Computed values

Compound, Space group, Case, Theory, Remark, Result
a Si dangling bond (backed by three O) with added OH near the interface of SiO2 on Si0.75Ge0.25(110) strained to Si, -, 4.3 Å into the amorphous SiO2 from interface 2, HISS, "one site in one model; the site was built around H, so may be tight; a lower structure may be missing; not checked against measurements", "OH binding energy (positive = bound) vs. the free radical, charge state 0 before and after 6.08 eV; binding energy (positive if bound) relative to a free OH radical (Fermi level at the VBM of Si0.75Ge0.25) 5.30 eV; binding energy (positive if bound) relative to a free OH radical (Fermi level at mid-gap of Si0.75Ge0.25) 5.87 eV; binding energy (positive if bound) relative to a free OH radical (Fermi level at the CBM of Si0.75Ge0.25) 6.08 eV"
an interstitial O2 molecule in amorphous Ga-Zn oxide (Ga:Zn = 1:5), -, "mean over sites beside voids, Fermi level at the conduction band minimum, against O2 gas", r2SCAN, "a learned potential made the glass; not checked against measurements, and a related check on crystals missed; without dispersion", formation energy in charge state 0 0.34 eV; formation energy in charge state -1 -0.25 eV; formation energy in charge state -2 -0.68 eV
"a-InGaZnO4 (low density, 5.24 g/cc)", -, "O atom (bonded to 1 In, 2 Ga and 1 Zn; to 2 Ga and 1 Zn without the defect; 2.51 Å from the defect) at interstitial H (charge -1; as H on metal; nearest metals Ga at 1.6 Å, Zn at 2.4 Å, Zn at 2.4 Å, Zn at 2.8 Å and In at 3.0 Å)", r2SCAN, "not checked against measurements; a learned potential made the glass; usually not the lowest form at this charge; without the cell's charged background, about 0.2 eV higher per unit of positive charge; with the core hole its sign may differ", initial-state contribution to the O 1s binding energy shift from the average over O atoms in the defect-free film -0.27 eV; initial-state ΔBE(O 1s) vs. the same atom without the defect -0.32 eV
fluorinated w-ZnO(10-10) (11.9 F/nm²), -, "ligand transfer F* + SOCl2 → Cl* + SOFCl, which hands Cl to a top Zn atom (originally bonded to 4 F and 1 O), lateral cell area of 1.34 nm²", transition-state theory on rev-vdW-DF2//r2SCAN+rVV10, "r2SCAN+rVV10 missed its lab check on barriers; the products lie above the transition state; the surface is metastable, as it has a lower form", "log10(rate/s⁻¹) per free site, from the gas at 1 Torr and 150 °C -3.9; log10(rate/s⁻¹) per free site, from the gas at 1 Torr and 250 °C -3.1; log10(rate/s⁻¹) per free site, from the gas at 1 Torr and 350 °C -2.5; log10 k (k in s⁻¹) at 150 °C, starting from the adsorbed state 5.2; log10 k (k in s⁻¹) at 250 °C, starting from the adsorbed state 6.6; log10 k (k in s⁻¹) at 350 °C, starting from the adsorbed state 7.5"
F-decorated asymmetric Σ75 (3 -4 0)/(2 -11 10) grain boundary (52.2°) in bcc W, -, "lowest-energy structure located, 2.66 solutes per nm²", RPBE, not checked against measurements; the solute changed the boundary's structure, "per-solute average segregation energy vs. the ground-state site in bulk W, negative if bound -4.02 eV"
"Zn and Zr co-doped wurtzite GaN (16.7% and 16.7% of cation sites, respectively)", -, "(0001) monodomain film, in-plane biaxial strain 0%, a single quasi-random Ga32Zn8Zr8N48 configuration", r2SCAN, not checked against measurements, "33 component of the piezoelectric stress tensor e 1.66 C m⁻²; 31 component of the piezoelectric stress tensor e -0.49 C m⁻²; 15 component of the piezoelectric stress tensor e -0.26 C m⁻²; e31,f -1.19 C m⁻²"
[Cu(C2H2O2S)(H2O)2]⁻(aq), -, "distorted T-shaped, singlet, ligand bound by 1 thiol S; ligand, in any protonation state: thioglycolate", B3LYP-D4/C-PCM with no outer waters, -, bond distance d(O–H) for the H with the most positive atomic charge 0.971 Å; zero-point vibrational energy (ZPVE) 236.9 kJ mol⁻¹; coordination number of the Cu center 3
gas-phase dissociative ionization e⁻ + Mo(cod) → Mo⁺ + cod + 2 e⁻, -, "cod: 1,5-cyclooctadiene", r2SCAN-D4//ωB97X-D3(BJ), not checked against measurements, minimum energy thermochemically required for the reaction at 0 K 9.26 eV
"Sr and Zr co-doped wurtzite GaN (4.17% and 4.17% of cation sites, respectively)", -, "cell and ions relaxed to zero stress, single Ga44Sr2Zr2N48 SQS cell", r2SCAN+rVV10, this method missed its lab check, electronic dielectric constant in the basal plane 5.62; high-frequency relative permittivity ε_∞ along c 5.80
gas-phase reaction In(NiPr2)3 → In(NHiPr)(NiPr2)2 + propene, -, -, ωB97M-V//PBE0-D3(BJ), not checked against measurements, 298 K reaction enthalpy 59.4 kJ mol⁻¹; ΔG_r at 298 K and 1 bar 0.0 kJ mol⁻¹; ΔG_r at 500 K and 1 bar -41 kJ mol⁻¹; ΔG_r at 700 K and 1 bar -81 kJ mol⁻¹
α-quartz SiO2, "P3221, trigonal", "C_Si–K_i pair, charge +1, atom: C with 4 O at 1.36 to 1.43 Å and 1 K at 2.95 Å, part of the defect", r2SCAN, -, ground-state partial charge on carbon from Bader analysis 2.31 e
vanadium on Mo's site beside O on S's site in free-standing monolayer 2H-MoS2, -, -, r2SCAN+rVV10, such values missed their lab check, (+/0) defect level above the top of the valence band -0.23 eV; (+/0) defect level below the bottom of the conduction band 2.00 eV; ε(+1/0) − E_vac -6.39 eV; (0/-) defect level above the top of the valence band 0.71 eV; (0/-) defect level below the bottom of the conduction band 1.06 eV; ε(0/-1) − E_vac -5.46 eV